According to r2SCAN meta-GGA, rhombohedral BiRuNaSbO6 [R3] (+2.4% biaxial strain in the (0001) plane) has an electronic density of states near the Fermi level (within about 0.2 eV) of 0.436 states/eV per atom, a spin polarization around the Fermi energy of -100 %, a largest atomic spin magnetic moment of 0.832 μB and a mean in-plane normal stress in the tension-positive convention of 5.891 GPa.
When unstrained CoGe2 (phase not stated) is measured, the band gap is 0 eV (metallic, no gap). According to r2SCAN meta-GGA, orthorhombic CoGe2 [Cmce] (-2% uniaxial strain along [100]) has a computed Eg of 0.00 eV.
At the r2SCAN meta-GGA level, hexagonal Al3ReZr3Si2 [P-62m] (+3% uniaxial strain along [0001], other dimensions held) shows an electronic density of states near the Fermi level (within about 0.2 eV) of 0.511 states/eV per atom, an energy difference ΔE with respect to the unstrained lattice of 11.72 meV/atom and a uniaxial normal stress (compression negative) of 7.098 GPa.
At the r2SCAN+D3(BJ) level, triclinic C12H4F4Cl2Se2 [P-1] (-1.5% uniaxial strain along [010], other dimensions held) (remark: doubtful) shows an electron effective mass m* of 4.36 m_0.
According to r2SCAN meta-GGA, V2Mn4GeSi [I4mm] (remark: doubtful) has a ρ of 7.585 g/cc, an avg. NN distance rNN of 2.447 Å, a length of lattice vector a of 5.726 Å and a cell parameter along the c axis of 11.28 Å.
According to HSE06 hybrid DFT, trigonal Sn3Si5C8 [P3m1] has an electronic density of states near the Fermi level (within about 0.4 eV) of 0.134 states/eV per atom.
At the PBEsol+D3 level, triclinic In2AlSe3 [P1] (+3.6% uniaxial strain along [010], other dimensions held) shows a computed Eg of 0.63 eV.
At the DFT (PBEsol) level, orthorhombic Pd11Mn [Immm] (+0.8% biaxial strain in the (001) plane) (remark: not the ground state) shows an average volume per atom of 14.5 Å³ per atom.
According to BLYP, orthorhombic Hg2Ba [Imma] (remark: doubtful: it relaxed to a cell whose proportions differ from the given one's by over 8%) has a K0 of 43 GPa.
According to DFT (PBEsol), RaSb2O6 [P-31m] (+3% biaxial strain in the (0001) plane) has an average volume per atom of 16.9 Å³ per atom.
According to RPA@r2SCAN, cubic NbN [Fm-3m] (at 1.5 GPa) has a relative enthalpy ΔH vs. the P63/mmc polymorph of -36.24 meV/atom.
At the DFT (PBEsol) level, rhombohedral AlIrF6 [R-3] shows a VRH shear modulus G of 40.22 GPa, an aggregate Young's modulus Y (VRH) of 93.59 GPa, a C11 of 91.23 GPa, a C12 of -5.13 GPa and a C13 of 41.69 GPa.
At the evGW0@r2SCAN level, orthorhombic MgPbSe2 [Amm2] shows a computed smallest direct gap of 1.667 eV.
At the HSE06+D3(BJ) level, monoclinic C5H5ClIN [P2_1/m] (remark: doubtful: it includes the strain energy of another functional's geometry) shows a ΔHf of -0.15 eV/atom.
At the optB86b-vdW level, VCo6Ge6 [P6/mmm] (on the lattice of HfCo6Ge6) shows a net magnetization of 0.13 μB per atom.
According to r2SCAN meta-GGA, cubic BiLi3O4 [I-43m] has an average volume per atom of 10.2 Å³ per atom.
According to DFT (PBEsol), cubic IrMo3N [Pm-3m] has a K0 of 326 GPa.
At the r2SCAN meta-GGA level, trigonal YLaSiN2O2 [P3m1] (on the lattice of LaYCN2O2) shows an electron effective mass m* of 0.44 m_0.
At the MACE-MPA-0 (machine-learned potential) level, orthorhombic Ag2Se3 [Fdd2] (remark: without LO-TO splitting) shows a maximum zone-center phonon frequency (no LO-TO splitting) of 203 1/cm.
At the MACE-MPA-0 (machine-learned potential) level, tetragonal CrV3C4 [P4/mmm] shows an average volume per atom of 8.8 Å³ per atom.
At the DD-RSH-CAM level, trigonal HfBaAs2O8 [P-3m1] shows an absorption edge at α = 10 μm⁻¹ of 8.972 eV, a reflectivity at 589 nm of 5.683 %, a n(589 nm) of 1.626, an absorption index k at 589 nm of 0.000, a n(193 nm) of 1.766 and an absorption index k at 193 nm of 0.000.
At the HISS level, triclinic C9H6AuClN3PS3 [P-1] shows a computed Eg of 4.56 eV.
At the PBEsol+D3(BJ) level, hexagonal BaHOI [P6_3mc] shows an electron effective mass m* of 0.33 m_0.
According to r2SCAN meta-GGA, monoclinic HgCu2GeSeTe3 [Cm] (-1.2% biaxial strain in the (001) plane) has an average volume per atom of 27.0 Å³ per atom.